Within rVV10, monoclinic Sn2Ge2Se3Te in Pm, no. 6 (+1.5% [010] uniaxial strain) is found to have a lowest q = 0 optical phonon frequency ν_opt (minus sign if imaginary) of 22.89 cm^-1.
Cu5NiSn2 in I4/mmm was studied in PET-OMat-S (machine-learned potential), where its compression modulus equals 115 GPa.